DFT results

Cr-Pt-Al compound Cr3Pt12Al (space group P4/mmm, No. 123) by r2SCAN meta-GGA (remark: the magnetic order is undecided) -> net magnetization 0.6 μ_B/atom
strontium hafnium zirconium oxide (Sr24Hf5ZrO36) (space group P-3, No. 147) by r2SCAN meta-GGA -> formation energy -3.2 eV/atom
Hf2CH2 (space group P-3m1) by r2SCAN meta-GGA -> shear modulus G 129 GPa, elastic modulus 317 GPa
(0 0 1) Fe6BP surface (space group C2, No. 5) by RPBE (remark: on (001), next to B and Fe) -> E_ads(dissociated N2, adjacent fragments, RPBE) 0.63 eV
Ti-Ir-Zn compound TiIrZn (space group P63/mmc, No. 194) by r2SCAN meta-GGA (remark: the magnetic order is undecided) -> net magnetization 0.1 μ_B/atom
barium vanadium oxide (Ba2V3O9) (space group P21, No. 4) by r2SCAN+U -> ΔG(*OH) 0.34 eV
Hf-Be-Bi compound HfBeBi (space group Cmcm, No. 63) by r2SCAN+rVV10 -> formation energy -0.3 eV/atom
α-PbO2-type magnesium fluoride, silicon interstitial (Si_i) by r2SCAN, against HSE06's band edges -> donor ionisation energy (EC − ED) 2.49 eV, acceptor ionization energy ΔEA from the valence band edge 7.69 eV, deepest defect energy level (above the VBM or below the CBM, whichever is closer) 4.80 eV